We ran transition-state theory on rev-vdW-DF2//r2SCAN+rVV10 on the reaction O-H* + MoCl5 → O-MoCl4* + HCl at a full inhibitor layer of benzoic acid (bound by PhCOOH + OH* → C7H5O2* + H2O; 4.5 per nm²), less one molecule per cell, on non-crystalline Al$_{2}$O$_{3}$ with 7.2 surface OH groups per square nanometer (1.11 nm² cell, gas at 10 Pa) (remark: not checked against measurements; an unconfirmed saddle; one patch of a glass that a learned potential made; other bonds change too; the slab has a lower form; with estimated vibrations) and found that its log10 of the net rate per site in s⁻¹, ignoring competing reactions (250 °C) is -2.4, its log10 of the net rate per site in s⁻¹, ignoring competing reactions (400 °C) is -2.2 and its log10 of the net rate per site in s⁻¹, ignoring competing reactions (550 °C) is -2.0.